Calculated properties

When an O atom (bonded to 3 Ga; to 3 Ga and 1 Zn without the defect; 3.30 Å from the defect) at an O vacancy holding two H (charge 0; as two H on metals; the missing O was bonded to 1 In, 1 Ga and 1 Zn; nearest metals Zn at 2.6 Å, In at 2.6 Å, Ga at 2.7 Å, Zn at 2.9 Å and Zn at 3.2 Å) in amorphous InGaZnO4 of low density (5.53 g/cm³) is calculated with r2SCAN (remark: not checked against measurements; a learned potential made the glass; with the core hole its sign may differ), the O 1s binding energy shift in the initial-state approximation, relative to the O mean in the pristine film is -0.20 eV and the change in the atom's initial-state O 1s binding energy on introducing the defect is -0.25 eV.